Computed values

| formula | case | theory | remark | result |
|---|---|---|---|---|
| amorphous SiO$_2$ with 4.1 OH per 100 Å² of surface | reaction O-H* + AlEt3 → O-AlEt2* + C2H6 (AlEt3 = triethylaluminium), 1.45 nm² periodic slab, gas held at 10 Pa | transition-state theory on HSE06-D3(BJ)//r²SCAN+rVV10 | not checked against measurements; one patch of a glass that a learned potential made; the slab has a lower form | log10 of the desorption rate constant of the gaseous product in s⁻¹ at 250 °C 13.0 |
| glassy InGaZnO$_4$ | Zn atom (bonded to 5 O; to 4 O without the defect; 2.75 Å from the defect) at interstitial H (charge -1; as a hydroxyl; nearest metals Ga at 2.2 Å, Ga at 2.5 Å, Ga at 2.7 Å, Zn at 2.8 Å and In at 3.0 Å) | r2SCAN | such values missed their lab check; a learned potential made the glass; metals trap two of the electrons, and in HSE06 such forms are almost never as stable as charge +1; includes a lasting rearrangement of the glass | C_Q (e²qQ/h) of ⁶⁷Zn -14.9 MHz; EFG asymmetry parameter η 0.41 |